First-principles data

[LDA] ZrO2:Sn (Pca2₁, Sn on 6.25% of cation sites), in-plane lattice fixed to the polar phase's (001) plane at -2% biaxial strain, most stable orientation of this phase, one Zr30Sn2O64 special quasirandom structure (remark: not checked against measurements): pseudocubic lattice parameter, shortest axis = 4.914 angstrom, b_pc (a_pc ≤ b_pc ≤ c_pc) = 5.112 angstrom, length of the longest pseudocubic cell edge = 5.235 angstrom